[PBEsol+DMFT] MnRhPt6 in No. 139, point defect V_Pt× (site 1 of 2), calculated in a cell of 32 atoms: largest lasting moment of a d shell in the paramagnet = 4.041 μB, largest instantaneous moment of a d shell = 4.130 μB
[PBEsol+DMFT] NbWCrN3 in Cm: largest lasting moment of a d shell in the paramagnet = 3.342 μB, largest instantaneous moment of a d shell = 3.542 μB
[PBEsol+DMFT] MnIr2Ga in No. 225: largest lasting moment of a d shell in the paramagnet = 3.701 μB, largest instantaneous moment of a d shell = 3.845 μB
[PBEsol+DMFT] Ni2ZnSn3Pb in No. 8: largest lasting moment of a d shell in the paramagnet = 0.048 μB, largest instantaneous moment of a d shell = 0.948 μB, mass enhancement of the quasiparticles = 1.110
[PBEsol+DMFT] Sr2CuO3 in No. 71, point defect C_O (next to 1 Cu), substitution level 1/15: largest lasting moment of a d shell in the paramagnet = 0.098 μB, largest instantaneous moment of a d shell = 0.684 μB
[PBEsol+DMFT] CrVP2O8F2 in No. 2: largest lasting moment of a d shell in the paramagnet = 2.935 μB, largest instantaneous moment of a d shell = 3.075 μB
[PBEsol+DMFT] CaMnF5 in No. 15 (remark: not the ground state): largest lasting moment of a d shell in the paramagnet = 3.918 μB, largest instantaneous moment of a d shell = 3.965 μB
[PBEsol+DMFT] KH2NiPO5 in Pmn21, (100) surface, 11.0 Å film: largest lasting moment of a d shell in the paramagnet = 1.886 μB, largest instantaneous moment of a d shell = 1.916 μB
[PBEsol+DMFT] Cu2InAlO4 in C2/m, neutral Al vacancy, 32-atom cell: largest lasting moment of a d shell in the paramagnet = 0.006 μB, largest instantaneous moment of a d shell = 0.337 μB
[PBEsol+DMFT] CsCl-type RuSi in Pm-3m, Na substituting for Si, 1 in 16: largest lasting moment of a d shell in the paramagnet = 0.064 μB, largest instantaneous moment of a d shell = 1.395 μB
[PBEsol+DMFT] HfVS2Se2, point defect In_V in a sheet, substitution level 1/6: largest lasting moment of a d shell in the paramagnet = 1.306 μB, largest instantaneous moment of a d shell = 2.094 μB
[PBEsol+DMFT] Ti4CrCN4 in No. 166, point defect N_C×, calculated in a cell of 40 atoms (remark: doubtful: differences from other cells or methods may come from unequal k-meshes, smearings or other settings): largest lasting moment of a d shell in the paramagnet = 2.113 μB, largest instantaneous moment of a d shell = 2.567 μB
[PBEsol+DMFT] VPt3 in No. 221, point defect Al_V, substitution level 1/8: largest lasting moment of a d shell in the paramagnet = 1.339 μB, largest instantaneous moment of a d shell = 2.202 μB
[PBEsol+DMFT] Mg2In3MnS8 in No. 166, point defect V_Mg×, calculated in a cell of 28 atoms: largest lasting moment of a d shell in the paramagnet = 3.306 μB, largest instantaneous moment of a d shell = 3.520 μB
[PBEsol+DMFT] Cu2Ti3CrS8 in R-3m, N substituting for S (next to 1 Cu and 3 Ti), 1 in 16 (remark: not the ground state): largest lasting moment of a d shell in the paramagnet = 3.126 μB, largest instantaneous moment of a d shell = 3.362 μB
[PBEsol+DMFT] V4ZnC2S in No. 187, point defect v_Zn×, calculated in a cell of 32 atoms: largest lasting moment of a d shell in the paramagnet = 0.168 μB, largest instantaneous moment of a d shell = 1.822 μB
[PBEsol+DMFT] Ru2B3 in No. 194: largest lasting moment of a d shell in the paramagnet = 0.081 μB, largest instantaneous moment of a d shell = 1.512 μB
[PBEsol+DMFT] BaNb4O6 in No. 123, point defect H_O (6-fold site), substitution level 1/24: largest lasting moment of a d shell in the paramagnet = 0.150 μB, largest instantaneous moment of a d shell = 1.586 μB
[PBEsol+DMFT] FeIr2Pd(11-20) slab in No. 160, 4.0 Å thin film: largest lasting moment of a d shell in the paramagnet = 2.615 μB, largest instantaneous moment of a d shell = 2.836 μB
[PBEsol+DMFT] eta-Ti4Ni2O: largest lasting moment of a d shell in the paramagnet = 0.358 μB, largest instantaneous moment of a d shell = 1.658 μB
[PBEsol+DMFT] CrTiZrN3 in No. 107, point defect Cr_Zr×, calculated in a cell of 30 atoms: largest lasting moment of a d shell in the paramagnet = 2.784 μB, largest instantaneous moment of a d shell = 3.140 μB
[PBEsol+DMFT] LaFe3Ge2 in No. 194, point defect N_i×, calculated in a cell of 36 atoms: largest lasting moment of a d shell in the paramagnet = 2.523 μB, largest instantaneous moment of a d shell = 2.740 μB
[PBEsol+DMFT] Ti3Fe2In in No. 123: largest lasting moment of a d shell in the paramagnet = 0.173 μB, largest instantaneous moment of a d shell = 1.690 μB, mass enhancement of the quasiparticles = 1.246
[PBEsol+DMFT] Nb2AlC MAX phase in P63/mmc, Li substituting for Al, 1 in 8: largest lasting moment of a d shell in the paramagnet = 0.093 μB, largest instantaneous moment of a d shell = 1.698 μB
[PBEsol+DMFT] MnIr7 in No. 139: largest lasting moment of a d shell in the paramagnet = 2.623 μB, largest instantaneous moment of a d shell = 3.059 μB
[PBEsol+DMFT] NbBSe in No. 166: largest lasting moment of a d shell in the paramagnet = 0.073 μB, largest instantaneous moment of a d shell = 1.681 μB, mass enhancement of the quasiparticles = 1.055
[PBEsol+DMFT] LaRuGe3 in No. 107: largest lasting moment of a d shell in the paramagnet = 0.074 μB, largest instantaneous moment of a d shell = 1.443 μB
[PBEsol+DMFT] Ti4Cu2O in Fd-3m, Cd substituting for Cu, 1 in 8: largest lasting moment of a d shell in the paramagnet = 0.444 μB, largest instantaneous moment of a d shell = 1.699 μB
[PBEsol+DMFT] NbMnFeAl in No. 216: largest lasting moment of a d shell in the paramagnet = 1.371 μB, largest instantaneous moment of a d shell = 2.326 μB
[PBEsol+DMFT] Cr3PdN in No. 221 (remark: not the ground state): largest lasting moment of a d shell in the paramagnet = 1.052 μB, largest instantaneous moment of a d shell = 2.319 μB
[PBEsol+DMFT] 1T-NbSe2 in No. 164, point defect Sc_Nb, 25% Sc substitution: largest lasting moment of a d shell in the paramagnet = 0.124 μB, largest instantaneous moment of a d shell = 1.692 μB
[PBEsol+DMFT] Mo2V2S3Se5 in No. 156: largest lasting moment of a d shell in the paramagnet = 0.544 μB, largest instantaneous moment of a d shell = 1.860 μB